Calculated properties

With DFT-r2SCAN, we obtain for the 36 Ga atoms in amorphous InGaO_x (In/Ga = 1/1) (quenched sample no. 7, free of defects) (remark: not checked against measurements; a learned potential made the glass) an rms deviation of per-atom initial-state Ga 1s shifts from their mean of 0.25 eV, an initial-state min(EB) − ⟨EB⟩ for Ga 1s of -0.44 eV and a largest upward shift of the Ga 1s core-level binding energy from its site-averaged value (initial-state model) of 0.60 eV.